Ge3O8Pt [C2/m, no. 12] | PBEsol | shear modulus of elasticity: 117 GPa | modulus of elasticity: 301 GPa
Na2Sr3O4 [R-3m] | r2SCAN+rVV10 | shear modulus of elasticity: 52 GPa | modulus of elasticity: 129 GPa
Cu2O5Y2 [Pna2_1, no. 33] | r2SCAN+U | shear modulus of elasticity: 54 GPa | modulus of elasticity: 143 GPa
pyrophanite (MnO3Ti) [R-3, no. 148] | r2SCAN+U | shear modulus of elasticity: 69 GPa | modulus of elasticity: 183 GPa
As2FeMo [P2_1/m, no. 11] | r2SCAN | shear modulus of elasticity: 81 GPa | modulus of elasticity: 199 GPa
Ni2V4MoO15 [C2/m] | r2SCAN+U+rVV10 | shear modulus of elasticity: 50 GPa | modulus of elasticity: 127 GPa
HgZn4BeTe6 [C222] | r2SCAN+rVV10 | shear modulus of elasticity: 25 GPa | modulus of elasticity: 64 GPa
Ba12Ir8KO48Sr3Ta8 [F-43m, no. 216] | PBEsol | shear modulus of elasticity: 90 GPa | modulus of elasticity: 234 GPa